First-principles data

TiNbPdAl (P4mm) | r2SCAN | nearest neighbours (Pd–Al): 2.60 Å | nearest neighbours (Ti–Pd): 2.81 Å | nearest neighbours (Nb–Al): 2.85 Å
PdSnTe (Pca21) | r2SCAN | nearest neighbours (Pd–Sn): 2.69 Å | nearest neighbours (Pd–Te): 2.73 Å
Li6PoO6 (R-3m) | r2SCAN | nearest neighbours (Li–O): 1.93 Å | nearest neighbours (Po–O): 2.05 Å
MgGa2As2 (R-3m) | r2SCAN | nearest neighbours (Ga–Ga): 2.45 Å | nearest neighbours (Ga–As): 2.50 Å | nearest neighbours (Mg–As): 2.83 Å